{"compound": "Sc4P2SeS", "space_group": "I-4m2", "method": "DFT-r2SCAN", "bulk modulus B [GPa]": 98}
{"compound": "Hf3NiPd2Al3", "space_group": "P-62m", "method": "DFT-r2SCAN", "bulk modulus B [GPa]": 156}
{"compound": "Ba2SrMg3", "space_group": "P4/mmm", "method": "DFT-r2SCAN", "bulk modulus B [GPa]": 18}
{"compound": "monoclinic Ti₂NbSe₆", "space_group": "C2/m, monoclinic", "method": "r²SCAN+rVV10", "bulk modulus B [GPa]": 37}
{"compound": "rhombohedral Sc₂HfRh₄Zn", "space_group": "R-3m, rhombohedral", "method": "DFT-r2SCAN", "bulk modulus B [GPa]": 169}
{"compound": "hexagonal AlB₂", "space_group": "P6/mmm, hexagonal", "experiment": "bulk modulus = 170 GPa", "method": "DFT-r2SCAN", "bulk modulus B [GPa]": 194}
{"compound": "orthorhombic ZrRh", "space_group": "Pnma, orthorhombic", "method": "DFT-r2SCAN", "bulk modulus B [GPa]": 167}
{"compound": "rhombohedral Fe₃NbV₂(PO₄)₆", "space_group": "R3, rhombohedral", "method": "r²SCAN+U", "bulk modulus B [GPa]": 138}
{"compound": "tetragonal Sc₄Rh₃Pd", "space_group": "P4/mmm, tetragonal", "method": "DFT-r2SCAN", "bulk modulus B [GPa]": 142}
{"compound": "Ba3Nb2MoO9", "space_group": "P-3m1", "method": "r²SCAN+U", "bulk modulus B [GPa]": 171}
{"compound": "La2Zn4Ga3Al", "space_group": "P-4m2", "method": "DFT-r2SCAN", "bulk modulus B [GPa]": 80}
{"compound": "rhombohedral Sc₄PtCu₃", "space_group": "R-3m, rhombohedral", "method": "DFT-r2SCAN", "bulk modulus B [GPa]": 108}
{"compound": "hexagonal La₅AgPb₃", "space_group": "P6₃/mcm, hexagonal", "method": "DFT-r2SCAN", "bulk modulus B [GPa]": 50}
{"compound": "tetragonal Ti₂TaPt", "space_group": "P4₂/mmc, tetragonal", "method": "DFT-r2SCAN", "bulk modulus B [GPa]": 192}
{"compound": "hexagonal YScRu", "space_group": "P-62m, hexagonal", "method": "DFT-r2SCAN", "bulk modulus B [GPa]": 95}
{"compound": "NiGeSe3", "space_group": "C2/m", "method": "r²SCAN+rVV10", "bulk modulus B [GPa]": 28}
{"compound": "monoclinic Ba₃ScP₃", "space_group": "P2₁/c, monoclinic", "method": "r²SCAN+rVV10", "bulk modulus B [GPa]": 40}
{"compound": "rhombohedral ScMg₃Cu₈", "space_group": "R3m, rhombohedral", "method": "DFT-r2SCAN", "bulk modulus B [GPa]": 108}
{"compound": "tetragonal Pd₆SnSbTe", "space_group": "I4mm, tetragonal", "method": "DFT-r2SCAN", "bulk modulus B [GPa]": 113}
{"compound": "monoclinic Y₄CoZn", "space_group": "C2/c, monoclinic", "method": "DFT-r2SCAN", "bulk modulus B [GPa]": 50}
{"compound": "La2AgGa10", "space_group": "I4/mmm", "method": "DFT-r2SCAN", "bulk modulus B [GPa]": 75}
{"compound": "Y6Cu11O24", "space_group": "P-1", "method": "DFT-r2SCAN", "bulk modulus B [GPa]": 156}
{"compound": "hexagonal Y₃Mg₃CuAgZn", "space_group": "P-6, hexagonal", "method": "DFT-r2SCAN", "bulk modulus B [GPa]": 61}
{"compound": "monoclinic Sr₃Zn₄In₂", "space_group": "C2/m, monoclinic", "method": "DFT-r2SCAN", "bulk modulus B [GPa]": 39}
{"compound": "tetragonal Ti₂MnGa", "space_group": "P4/mmm, tetragonal", "method": "DFT-r2SCAN", "bulk modulus B [GPa]": 103}
{"compound": "monoclinic Sr₆PdN", "space_group": "C2/m, monoclinic", "method": "r²SCAN+rVV10", "bulk modulus B [GPa]": 20}
{"compound": "monoclinic GdPd₃As₂", "space_group": "C2/m, monoclinic", "method": "DFT-r2SCAN", "bulk modulus B [GPa]": 131}
{"compound": "tetragonal Ti₅GaSi₂", "space_group": "I4/mcm, tetragonal", "method": "DFT-r2SCAN", "bulk modulus B [GPa]": 130}
{"compound": "tetragonal ScNi₄Si₂", "space_group": "P4₂/mnm, tetragonal", "method": "DFT-r2SCAN", "bulk modulus B [GPa]": 180}
{"compound": "monoclinic La₄Bi₂PTe", "space_group": "P2/m, monoclinic", "method": "r²SCAN+rVV10", "bulk modulus B [GPa]": 61}
{"compound": "cubic Gd₄RhCd", "space_group": "F-43m, cubic", "method": "DFT-r2SCAN", "bulk modulus B [GPa]": 58}
{"compound": "hexagonal ErCo(CN)₆", "space_group": "P6₃/mmc, hexagonal", "method": "DFT-r2SCAN", "bulk modulus B [GPa]": 59}